{"formula": "O4 Si1 Sn1", "sg": "C2", "case": "+1.5% uniaxial strain along [010]", "xc": "DFT-PBEsol", "longest distance from Sn to its first shell of neighbours [Å]": 1.945, "mean transverse strain [%]": -0.550}
{"formula": "Ir1 La2 Sn4", "sg": "Amm2", "case": "+1% biaxial strain in the (010) plane", "xc": "DFT-PBEsol", "longest distance from Sn to its first shell of neighbours [Å]": 3.315, "strain normal to the (010) plane [%]": -0.857}
{"formula": "Mg1 O2 Sn1", "sg": "P2_1/m", "case": "-0.5% biaxial strain in the (001) plane", "xc": "DFT-PBEsol", "longest distance from Sn to its first shell of neighbours [Å]": 2.266, "strain normal to the (001) plane [%]": 0.312}
{"formula": "Sn1 Te8 Ti2 Zr1", "sg": "C2/m", "case": "-2.25% uniaxial strain along [010]", "xc": "PBE+D3(BJ)", "longest distance from Sn to its first shell of neighbours [Å]": 2.960, "mean transverse strain [%]": 0.764}
{"formula": "Ge3 Si4 Sn1", "sg": "Pm", "case": "-1% biaxial strain in the (001) plane", "xc": "DFT-PBEsol", "longest distance from Sn to its first shell of neighbours [Å]": 2.601, "strain normal to the (001) plane [%]": 0.589}
{"formula": "S1 Se1 Sn2", "sg": "Pmn2_1", "xc": "rev-vdW-DF2", "longest distance from Sn to its first shell of neighbours [Å]": 2.805}
{"formula": "Ge2 O8 Si1 Sn1", "sg": "C2/m", "case": "+1.5% biaxial strain in the (001) plane", "xc": "DFT (LDA)", "longest distance from Sn to its first shell of neighbours [Å]": 2.036, "strain normal to the (001) plane [%]": -1.605}
{"formula": "O8 Sn7 Zn1", "sg": "Cm", "case": "-1% uniaxial strain along [100]", "xc": "rev-vdW-DF2", "longest distance from Sn to its first shell of neighbours [Å]": 2.403, "mean transverse strain [%]": 0.216}